With r²SCAN, we obtain for Si (silicon) (Fd-3m) (under uniaxial tension along [111], all other stress components relaxed) a spacing of the Si-Si neighbours stretched most by the load at 0% strain in tension of 2.356 Å, a spacing of the Si-Si neighbours stretched most by the load at 1% strain in tension of 2.370 Å, a spacing of the Si-Si neighbours stretched most by the load at 2.5% strain in tension of 2.394 Å, a spacing of the Si-Si neighbours stretched most by the load at 5% strain in tension of 2.437 Å, a spacing of the Si-Si neighbours stretched most by the load at 7.5% strain in tension of 2.485 Å and a spacing of the Si-Si neighbours stretched most by the load at 10% strain in tension of 2.539 Å. With r²SCAN, we obtain for CoSi2 (cobalt disilicide) (Fm-3m) (fluorite structure, [100] tension superimposed on a constant hydrostatic tension of 2 GPa, other stress components relaxed, stress and strain relative to the hydrostatic state) (remark: run without spin, though a magnetic state lies lower at the highest stress; past the first instability in r2SCAN) a spacing of the Si-Si neighbours stretched most by the load at 60% strain in tension of 4.265 Å, a spacing of the Si-Si neighbours stretched most by the load at 62.5% strain in tension of 4.332 Å and a spacing of the Si-Si neighbours stretched most by the load at 65% strain in tension of 4.398 Å.